Simulation summary

## CoIrTi$_{6}$ (100) (space group I4/mmm), t$_{film}$ = 10.6 Å
DFT-PBEsol results
work function φ: 4.1 eV